## one Mg atom on free-standing graphene with a six-atom hole (one ring) whose 6 rim atoms are replaced by N
r2SCAN+rVV10 results
remark: this method missed its lab check
binding strength at the deepest site, measured from the isolated atom (positive if bound): 4.35 eV
most favorable site energy measured from bulk magnesium: -2.54 eV
ΔE_min (ref. adatom on pristine sheet): -4.21 eV

## polar orthorhombic (Pca21) Hf0.5Zr0.5O2 with Ce on 6.25% of the cation sites, one Hf15Zr15Ce2O64 quasi-random supercell as a single-domain (001) film, equibiaxial strain of -3%, Voigt axes set with 1 on the long axis and 3 on the polarization vector counted from the fluorite structure
r2SCAN results
remark: not checked against measurements
C44: 94 GPa
C55: 100 GPa
C66: 150 GPa

## α-cristobalite SiO2(101) with 4.9 single silanols per nm², C atom (in C4H11NSi; bonded to 2 H and Si) of the adsorbed product of the step O-SiMe2(NMe2)* + H → O-SiMe(NMe2)(CH2)* + H2 (earlier: SiMe2(NMe2)2 binds at O-H and loses NMe2 as HNMe2), coverage 0.61 per nm²
r2SCAN ΔSCF on r2SCAN+rVV10 geometries results
remark: its lab check passed, but had no case like this; the product may have lower forms; less sure, as electrons probably drifted into a level that the hole pulls down; about the mean of a spin-split line
C 1s XPS peak position on a binding-energy scale zeroed at the adsorbate-free surface's vacuum level and calibrated with one measured line: 290.66 eV

## zincblende AlN with 16.7% Y cation substitution, cell and ions relaxed to zero stress, single Al40Y8N48 SQS cell
r2SCAN results
remark: not checked against measurements
energy difference from the wurtzite phase, E − E_wurtzite: -13.2 meV per formula unit